We ran MS-PBEl on AlGa3Se2S2Te2 [P1] (remark: doubtful: it includes the strain energy of another functional's geometry) and found that its energy of mixing from Ga2SeSTe and Al2SeSTe in the Cc structure is -4.579 meV/atom.